First-principles data

reaction CH3CHC(O)CHCCHCHCH* + O* → CH3CHC(O)CHCCHCHC* + OH* on the Ru(0001) surface / harmonic transition-state theory on RPBE//rev-vdW-DF2 / log10 of the forward rate constant in s⁻¹ (200 °C, per site at unit coverages) -1.6 / log10 of the forward rate constant in s⁻¹ (300 °C, per site at unit coverages) 1.0 / log10 of the forward rate constant in s⁻¹ (400 °C, per site at unit coverages) 2.8 / log10 of the backward rate constant in s⁻¹ (300 °C, per site at unit coverages) 4.2
hydrogenated amorphous silicon carbon nitride (SiCN:H) with 39 at.% H (model composition Si36N22C28H54), reaction Si-N + CH3OH → Si-OCH3 + H-N of one molecule with one Si-N bond, at one 1.77 Å bond picked for a low transition state, with the attacked Si bonded to 2 N and 2 C, and the leaving N to 1 H and 2 Si at angles of 116° and 118° to the bond / rev-vdW-DF2 on r2SCAN+rVV10 geometries (remark: not checked against measurements; the glass is a bond-switching model) / energy of the molecule beside the bond before it reacts (relative to the free gas and the empty glass) -0.55 eV
quartz-type GeO2, H interstitial defect (H_{i}), charge 0, spin 1/2, about C1 symmetry, nucleus: O with 2 Ge at 1.73 to 1.78 Å, 1.78 Å from the atom with the most spin / DD-PBE0 on HSE06 geometries (remark: this charge is never the stable one) / isotropic ¹⁷O hyperfine coupling a -57.4 MHz / axial ¹⁷O hyperfine coupling b (A∥ = a + 2b) -7.01 MHz / quadrupole coupling eQVzz/h of ¹⁷O -7.50 MHz / net spin on the atom (in its Voronoi cell) 0.042 electrons
the reaction SiH4* → SiH3* + H* on Mo(110) precovered with 8.0 O per nm², 1.12 nm² cell / harmonic transition-state theory on RPBE//rev-vdW-DF2 (remark: the layer rearranges into a higher form than its reference, and a lower one may exist) / log10 of the reaction probability per collision from the gas (300 °C, if the layer doesn't block it) 0.0
unsupported (111) thin film of fluorite-structured CeO2 (Fm-3m) with 5 cation layers, with 1 × (O replaced by 2 F) on each face per 51 Å² cell / r2SCAN+rVV10 (remark: not checked against measurements) / mean cation Bader charge in cation layer 1 (counted from the surface, mean of both faces) 2.40 e / mean cation Bader charge in cation layer 2 (counted from the surface, mean of both faces) 2.39 e / mean cation Bader charge in cation layer 3 (counted from the surface, mean of both faces) 2.39 e
Si, Y interstitial defect (Y_{i}), charge +1, spin 1, about C3v symmetry, nucleus: Si with 4 Si at 2.35 to 2.36 Å, 5.97 Å from the atom with the most spin, mean of 6 alike / DFT-HSE06 (remark: the ground state is unsure) / net spin on the atom (in its Voronoi cell) 0.006 electrons / net s spin on the atom (in its PAW sphere) 0.001 electrons / net p spin on the atom (in its PAW sphere) 0.001 electrons
bare Co(0001) vs. a-SiO2 (4.1 OH/nm²), initial uptake of MoCl5 after the inhibitor 3-hexyne (100 Pa; a layer with a one-molecule gap in each cell wherever it stays), precursor at 10 Pa / transition-state theory on rev-vdW-DF2//r2SCAN+rVV10 (no better than guessing on published processes) (remark: this method missed its lab check on sticking probabilities; first steps on ideal surfaces, not a film's selectivity; one patch of a glass that a learned potential made; the limits are for a further step that takes 1 s or no time; the slab has a lower form; this approach missed its lab check on selectivity; uptake on Co(0001) may be too high; uptake on SiO2 may be too low) / lower limit of log10 of the uptake rate on Co(0001) over that on SiO2 (400 °C) 1.2 / lower limit of log10 of the uptake rate on Co(0001) over that on SiO2 (550 °C) -1.5 / upper limit of log10 of the uptake rate on Co(0001) over that on SiO2 (400 °C) 2.5 / upper limit of log10 of the uptake rate on Co(0001) over that on SiO2 (550 °C) 2.8
gaseous TiCl2(OtBu), name: (tert-butoxo)dichlorotitanium / ωB97M-V//ωB97X-D3(BJ) (remark: not checked against measurements; spin-contaminated) / vertical electron affinity 0.90 eV